crystal; functional; remark; result
(HfO2)0.72(TiO2)0.2(ZrO2)0.08 glass; r2SCAN+rVV10; a learned potential made the glass; "mass density ρm 8.316 g/cm3; Young's modulus E 151 GPa; average number of nearest neighbors per cation 6.39; bond length averaged over all bonds 2.083 angstrom; E_form -3.65 eV/atom"
(In2O3)0.325(SnO2)0.517(SiO2)0.159 glass; r2SCAN with HSE06's shift; a learned potential made the glass; "calculated Tauc gap 2.45 eV; index of refraction (n) for 633 nm light 2.014"